DFT results

tetragonal CNNbTa (space group I-4m2) by r²SCAN (remark: doubtful: the cell and its end members may not have kept one structure) -> E_mix (ref. Nb2CN and Ta2CN, both P4/mmm) -7.770 meV/atom